Formula, System, Functional, Remark, per-cell infrared absorption intensity for light polarized normal to the surface [km/mol]
"hydroxylated hexagonal La2O3(0001), with 10.0 OH per nm²", "band of the bend of OH bonded to three La (the 4th highest in wavenumber of 4 such; one mode per cell) at the reacting site before the step O-H* + HfCl4 → O-HfCl3* + HCl, 1.2 nm² cell", rev-vdW-DF2, not checked against measurements; one of several forms of this termination, 1.7